Computed values

gaseous GaMe2(NH3), name: amminedimethylgallium; ωB97M-V//ωB97X-D3(BJ); Ga 4p share of the orbital emptied by vertical ionization: 45 %; Ga 4s share of the orbital emptied by vertical ionization: 22 %; C 2p share of the orbital emptied by vertical ionization: 13 %; H 1s share of the orbital emptied by vertical ionization: 7 %; share of the orbital emptied by vertical ionization that lies outside the free atoms' occupied shells: 8 %; root-mean-square radius of the orbital emptied by vertical ionization: 1.9 Å
gaseous Ga(AsH3), name: (arsine)gallium; ωB97M-V//ωB97X-D3(BJ); Ga 4p share of the orbital emptied by vertical ionization: 82 %; H 1s share of the orbital emptied by vertical ionization: 6 %; share of the orbital emptied by vertical ionization that lies outside the free atoms' occupied shells: 9 %; root-mean-square radius of the orbital emptied by vertical ionization: 2.1 Å